sodium palladium silver fluoride Na₂PdAgF₆ (Fm3̄m) / vdW-DF-cx / volume 15.5 A^3/atom
vanadium nickel fluoride VNiF (R3m), (0001)-plane biaxial strain: -2.25% / DFT-PBEsol / volume 10.5 A^3/atom
HgZnS2 (P63mc) / DFT-PBEsol / incompressibility 67 GPa
magnesium cadmium zinc sulfide MgCdZn₄S₆ (R3m), (112̄0)-plane biaxial strain: -0.5% / DFT (LDA) / electron effective mass m* 0.18 m_0
TiNiSi4 (P2/c), at 5 GPa / DFT-PBEsol / a-axis length 5.642 Å / unit cell dimension b 4.493 Å / length of lattice vector c 5.967 Å / crystallographic density Dx 4.811 g/cm3 / mean nearest-neighbour distance 2.413 Å / shortest center-to-vertex distance in the Ti coordination polyhedron 2.548 Å
magnesium tin oxide MgSn₇O₈ (I4mm) / PBE+D3(BJ) (remark: doubtful: the gap is so narrow that the bands may be crossed or inverted) / computed band-gap energy 0.03 eV
Cd1 S3 Se3 Zn5 (Cm), (100)-plane biaxial strain: +1.5% / PET-OMat-S (machine-learned potential) / strain-induced change in total energy 3.573 meV per atom / ⟨σ∥⟩ (tension positive) 1.629 GPa
Mg2CdZn3O6 (P3m1), +3% biaxial strain in the (0001) plane / MACE-MPA-0 (machine-learned potential) / volume 13.4 A^3/atom
rutile SnO₂, uniaxial strain ∥ [001]: -2% / DFT-PBEsol / strain-induced change in total energy 4.858 meV per atom / tension-positive uniaxial stress -6.287 GPa
gadolinium aluminum oxide GdAlO₃ (R3̄c), uniaxial strain ∥ [11̄00]: +2% / DFT-PBE (remark: doubtful: the cells may differ in a second way, such as a distortion that only some of them made, so their differences needn't come from the stated change) / reciprocal of the direction-averaged inverse hole effective mass 2.082 m_0 / strain-induced change in total energy 3.220 meV per atom / tension-positive uniaxial stress 5.488 GPa
tin selenide SnSe₂, 2D sheet / DFT-PBE / IP 5.91 eV
In3 S1 Se1 Te1 (Cm), (100) in-plane biaxial strain of +2%, no out-of-plane cell relaxation / DFT-HSE06 (remark: doubtful: the step to a band edge, which was taken from another method's bands, may not hold here) / computed direct gap Eg,dir 0.933 eV